Calculated properties

AlN, (10-10) slab, 10.8 Å slab; SCAN; conduction band minimum below the vacuum level: 2.80 eV; vs measured: AlN (P63mc): electron affinity = 1.9 eV
Zn2CdMgO4 (Amm2, orthorhombic), (1 1 0) slab, 7.7 Å slab; HSEsol; theoretical band gap E_g: 1.95 eV